Computed values

Formula; Space group; System; Functional; Remark; Result
L12-ordered CoPd3; -; -; DFT-PBEsol; -; V/N 14 Å³/atom
Rh2 Sn2 Sr1; No. 69; -; rev-vdW-DF2; -; computed energy band gap 0.0 eV
YGaV2O8; I-4; on the lattice of YScV2O8; DFT-PBEsol; -; "lowest Γ-point phonon frequency excluding acoustic modes (imaginary reported as negative) -88.46 cm^-1; mean high-frequency relative permittivity 6.074; mean long-wavelength refractive index 2.465; birefringence n_∥ − n_⊥ relative to the optic axis -0.193"
Co1 Sn1; No. 11; -; DFT-r2SCAN; -; "mean density of states in a window of roughly ±0.2 eV centred on E_F 0.940 states/eV per atom; ⟨v_F⟩ 2.557 10⁵ m/s"
Ac1 K2 Sc1 Se4; No. 10; at the lattice parameters of K2AcYSe4; DFT-PBEsol; -; ε_s 22
N2 Si1 Zn1; No. 160; under 9 GPa pressure; DFT-HSE06; -; computed min. direct gap 2.263 eV
Ag1 La1 Pb1 Se1 Te2; No. 63; -; HISS+SOC; -; V/N 30 Å³/atom
Al1 Cu1 Ni1 Zr1; No. 216; -; DFT (LDA); -; "mean density of states in a window of roughly ±0.2 eV centred on E_F 0.425 states/eV per atom; ⟨v_F⟩ 3.840 10⁵ m/s"
CsRbAu2Te2Se4; C2; -; PBEsol+D3(BJ); -; computed energy band gap 0.2 eV
Cu2 Sc1 Si2; No. 139; -; DFT (LDA); -; V/N 14 Å³/atom
CsRb2InBr4; P2/m; -; DFT-PBEsol; without LO-TO splitting; maximum zone-center phonon frequency (no LO-TO splitting) 100 cm^-1
ordered Ba0.25Sr0.5Ca0.25Se0.75S0.25; No. 6; -; DFT-r2SCAN; -; "theoretical density 4.239 g/cc; mean nearest-neighbour distance 3.066 Å; a-axis length 7.630 Å; cell length b 4.421 Å; cell length c 7.641 Å; lattice parameter β (conventional cell) 109.1 degrees"
Cd1 Si1 Sr1; No. 194; at the lattice parameters of SrZnSi; BEEF-vdW; -; mean density of states in a window of roughly ±0.2 eV centred on E_F 0.284 states/eV per atom
Ag1 As1 In2 S2; No. 119; under 2 GPa pressure; DFT-HSE06; -; computed min. direct gap 0.869 eV
Ag1 Al2 Pd1; No. 123; -; DFT-r2SCAN; -; "resistivity–mean free path product in the basal plane 11.25 10⁻¹⁶ Ω m²; ρλ product along [001] 12.22 10⁻¹⁶ Ω m²"
Sr3In4O9; R3; -; BLYP; -; effective mass of electrons 0.29 m_0